compound	space group	theory	remark	Wiedemann–Franz estimate of the electron thermal conductivity in PBEsol at 300 K [W m⁻¹ K⁻¹]	K/μ	longitudinal wave velocity [km/s]	transverse speed of sound [km/s]	average sound velocity [km/s]	Debye temperature [K]	κL,min [W m⁻¹ K⁻¹]
Ga1 Ge1 Mn1	P4/nmm	DFT-r2SCAN	metallic, and in good metals electrons carry most of the heat	8.3	1.78	4.45	2.52	2.80	330	0.83